Simulation summary

tetragonal GeHfO4 (I41/amd, No. 141)
functional: r²SCAN
vibrational free energy (50 K): 74 meV/atom
vibrational free energy (100 K): 73 meV/atom
vibrational free energy (200 K): 65 meV/atom
vibrational free energy (298 K): 50 meV/atom
vibrational free energy (600 K): -32 meV/atom
vibrational free energy (1000 K): -194 meV/atom

rhombohedral Ag2Cl6Te (R-3, No. 148)
functional: r²SCAN+rVV10
rms displacement along one axis at 298 K (Ag): 0.257 Å
rms displacement along one axis at 298 K (Te): 0.162 Å
rms displacement along one axis at 298 K (Cl): 0.196 Å

hexagonal AgO2Y (P63/mmc, No. 194)
functional: r²SCAN
band edge's slope at 300 K (conduction edge at a fixed lattice): -0.60 meV/K
band edge's zero point shift (conduction edge at a fixed lattice): -147 meV
band edge's shift at 300 K (conduction edge at a fixed lattice): -280 meV

orthorhombic BaF5V (P212121, No. 19)
functional: HSE06
electronic permittivity: 2.40
refractive index: 1.55
birefringence: 0.030
reflectance below the gap: 0.046
electronic polarisability: 7.62 Å³ per formula unit

orthorhombic CaGeMgO4 (Pnma, No. 62), at 300 K
functional: r²SCAN
lattice thermal conductivity within one 100 nm grain (a): 3.2 W/(m K)
lattice thermal conductivity within one 100 nm grain (b): 4.9 W/(m K)
lattice thermal conductivity within one 100 nm grain (c): 5.2 W/(m K)

stannite CdCu2GeS4
functional: r²SCAN
Frohlich mass (hole): 0.86 m_e
Frohlich mass (electron): 0.14 m_e

cubic AgCu4Zr (F-43m, No. 216)
functional: r²SCAN
plasma energy: 4.2 eV
root mean square Fermi speed: 0.38 ×10⁶ m/s
states of both spins at Fermi level: 0.63 per eV per atom
electron phonon coupling lambda: 0.48
transport electron phonon coupling: 0.47
phonon energy below which half of the transport coupling lies: 16 meV

CsSnSe3 (P-1), at 300 K
functional: r²SCAN+rVV10
lattice thermal conductivity (a): 1.1 W/(m K)
lattice thermal conductivity (b): 0.44 W/(m K)
lattice thermal conductivity (c): 0.73 W/(m K)